- Co2 S2 Tl1 in #139, no spin: r2SCAN formation energy per atom -0.28 eV per atom
- Sr3Ca2O5 in R-3m: r2SCAN formation energy per atom -3.05 eV per atom
- B1 F8 Ta1 in #12: r²SCAN+rVV10 formation energy per atom -3.26 eV per atom
- Zr3Nb2Sn2Si in P63/mmc: r2SCAN formation energy per atom -0.60 eV per atom